Computed values

Q: What does PBEsol give for Zr_Ti in Ti2Co3Ni (R-3m, #166) (1/8 substitution)?
A: The DOS near EF (about ±0.4 eV) is 1.335 states/eV per atom, the spin polarization around the Fermi energy is -13.69 %, the total spin moment per cell is 5.028 Bohr magnetons and the largest single-site spin moment (m_max) is 0.498 Bohr magnetons.